Calculated properties

TiNbTc2 [Fm-3m]
functional: r2SCAN+rVV10
magnetization M: 0.0 μB per atom

CuSi31B16P16 [C2]
functional: r²SCAN
calculated band gap E$_{g}$: 0.0 eV

yttrium palladium silicide (YPd$_{4}$Si$_{2}$) [P4$_{2}$/mnm], (211) surface
functional: r²SCAN
molecular N$_{2}$ adsorption energy (DFT, r2SCAN): -0.43 eV

Sb$_{4}$Te$_{2}$S [R$\bar{3}$m], neutral S vacancy defect (VS), under sulfur-rich conditions
functional: r²SCAN
defect formation enthalpy ΔH$_{f}$: 1.8 eV

LiCaAs [Pnma]
functional: HSE
calculated band gap E$_{g}$: 1.8 eV

MgZnSe2 [Pmn21]
functional: G0W0 with spin-orbit coupling
calculated band gap E$_{g}$: 3.4 eV

intermetallic HoNiAl [P$\bar{6}$2m]
functional: r²SCAN
bulk elastic modulus: 103 GPa

LuGa$_{15}$As$_{12}$P$_{4}$ [R3m]
functional: r2SCANh
formation enthalpy: -0.5 eV atom⁻¹